Calculated properties

When Sr₂MnScSe₅ in Cmc2₁, orthorhombic is calculated with r2SCAN+rVV10, the 3d-projected electron count per Mn site in the occupied bands is 5.3, the occupied Mn 3d band center relative to the Fermi level is -2.98 eV, the 3d-projected electron count per Sc site in the occupied bands is 1.6, the 4p-projected electron count per Se site in the occupied bands is 5.0 and the occupied Se 4p band center relative to the Fermi level is -2.19 eV.
When La₅NS₄ in R3̄m, rhombohedral is calculated with DFT-r2SCAN, the 3p-projected electron count per S site in the occupied bands is 4.5 and the occupied S 3p band center relative to the Fermi level is -4.57 eV.
When Ba2NiPdZn6 in Fm-3m is calculated with DFT-r2SCAN, the 5p-projected electron count per Ba site in the occupied bands is 6.0, the occupied Ba 5p band center relative to the Fermi level is -14.17 eV, the 3d-projected electron count per Ni site in the occupied bands is 9.1, the occupied Ni 3d band center relative to the Fermi level is -2.16 eV, the 4d-projected electron count per Pd site in the occupied bands is 9.6 and the occupied Pd 4d band center relative to the Fermi level is -3.50 eV.
We ran DFT-r2SCAN on Ti₄Ta₂Mo in P1̄, triclinic and found that its 3d-projected electron count per Ti site in the occupied bands is 2.9, its occupied Ti 3d band center relative to the Fermi level is -1.28 eV, its 5d-projected electron count per Ta site in the occupied bands is 4.1, its occupied Ta 5d band center relative to the Fermi level is -1.79 eV, its 4d-projected electron count per Mo site in the occupied bands is 5.5 and its occupied Mo 4d band center relative to the Fermi level is -2.01 eV.
We ran r2SCAN+rVV10 on FrRaBi in Pnma and found that its 6s-projected electron count per Bi site in the occupied bands is 1.9, its occupied Bi 6s band center relative to the valence band maximum is -9.18 eV, its 6p-projected electron count per Bi site in the occupied bands is 4.8 and its occupied Bi 6p band center relative to the valence band maximum is -0.63 eV.
When KPdPuS₃ in Cmcm, orthorhombic is calculated with DFT-r2SCAN, the 3p-projected electron count per K site in the occupied bands is 6.0, the occupied K 3p band center relative to the valence band maximum is -14.00 eV, the 4d-projected electron count per Pd site in the occupied bands is 9.0, the occupied Pd 4d band center relative to the valence band maximum is -2.75 eV, the 6d-projected electron count per Pu site in the occupied bands is 2.5 and the 5f-projected electron count per Pu site in the occupied bands is 5.2.
When Sr₃Zn₂As₄ in C2/m, monoclinic is calculated with r2SCAN+rVV10, the 3d-projected electron count per Zn site in the occupied bands is 10, the occupied Zn 3d band center relative to the Fermi level is -7.43 eV, the 4s-projected electron count per As site in the occupied bands is 1.8, the occupied As 4s band center relative to the Fermi level is -10.74 eV, the 4p-projected electron count per As site in the occupied bands is 4.6 and the occupied As 4p band center relative to the Fermi level is -2.53 eV.
We ran DFT-r2SCAN on Li₂UPuN₄ in I4̄m2, tetragonal and found that its 6d-projected electron count per U site in the occupied bands is 2.0, its occupied U 6d band center relative to the valence band maximum is -3.58 eV, its 5f-projected electron count per U site in the occupied bands is 2.6, its occupied U 5f band center relative to the valence band maximum is -1.96 eV, its 6d-projected electron count per Pu site in the occupied bands is 1.9 and its occupied Pu 6d band center relative to the valence band maximum is -3.23 eV.